Crystal; Space group; Theory; E_f [eV atom⁻¹]
MgY₂Ag; Fm3̄m, no. 225; r²SCAN; -0.17
Li5Ag3; Cmmm; r²SCAN; -0.14